First-principles data

Formula; Symmetry; Case; Method; Remark; Work function [eV]
InZr4Sc; Cmmm; (010)-oriented surface, thickness t = 7.1 Å; DFT-HSE06; -; 3.8
Ru2ZrSi2; -; (100) thin film, with a thickness of about 8 Å, orientation given in the ordered crystal's own axes; DFT-PBEsol; -; 4.8
RuPtNi2Al2; -; (110) film, about 8 Å thick, with Cu for the outermost Al; DFT-r2SCAN; doubtful: the cell isn't fully relaxed; 4.9
FeCo5Pd; R3m; (11-20) surface, 3.8 Å film; DFT-PBEsol; -; 4.5
NiCuLaGe2; P4/nmm; (100)-oriented surface, thickness t = 8.4 Å; r2SCAN+rVV10; -; 4.0
ZrTiN; Pmmn; (010) surface, 10.3 Å film; DFT (LDA); -; 3.4
Ir2Ti; Cmmm; (010)-oriented surface, thickness t = 17.7 Å; SCAN+rVV10; -; 5.3
IrUSi3; I4mm; (100)-oriented surface, thickness t = 8.2 Å; DFT-r2SCAN; -; 4.2
CuIr2La2; Immm; (100)-oriented surface, thickness t = 4.3 Å; DFT-HSE06; -; 2.5
Zn2Ag2Ca; I4/mmm; (100)-oriented surface, thickness t = 8.3 Å; r2SCAN+D3(BJ); -; 3.7
Ge4C; -; (11-20) film, about 7 Å thick ({110} on the underlying cubic axes); DFT-r2SCAN; -; 4.8
Pd2NpSi2; I4/mmm; (100)-oriented surface, thickness t = 4.0 Å; PBEsol+SOC; not the ground state; 4.3
La5PtZn4; P4/mmm; (110) surface, 5.2 Å film; DFT-PBEsol; -; 2.8
PdIn2; Fddd; (010) surface, 4.9 Å film; DFT-PBEsol; -; 4.3
RhSrGe3; I4mm; (100)-oriented surface, thickness t = 4.4 Å; DFT (LDA); -; 4.1
Ga3ZnCa; -; (100) thin film, around 8 angstroms thick, outermost calcium swapped out for magnesium; DFT-r2SCAN; doubtful; 4.3
ZnCa3Sr; Cm; (010)-oriented surface, thickness t = 4.1 Å; DFT-HSE06; -; 2.6
Sn3Pt2; R-3c; (10-11)-oriented surface, thickness t = 5.6 Å; DFT-HSE06; -; 4.6
Rh2Sc3; -; (0001) thin film, around 11 angstroms thick, outermost scandium swapped out for hafnium; DFT-r2SCAN; -; 3.0
Ni2TaTe2; Pnma; ultrathin sheet, 1-layer; r2SCAN+rVV10; -; 4.5
Al2Co3Mg; -; (110) thin film, around 8 angstroms thick, outermost aluminum swapped out for thallium; DFT (LDA); doubtful; 4.1
Cu3Ag7; P4mm; (110)-oriented surface, thickness t = 8.0 Å; DFT (LDA); -; 4.8
InCu3; I4/mmm; (100)-oriented surface, thickness t = 3.8 Å; DFT-r2SCAN; -; 4.2
Nb4V2Mo3; P-3m1; (10-10) surface, 3.9 Å film; DFT-PBEsol; -; 4.2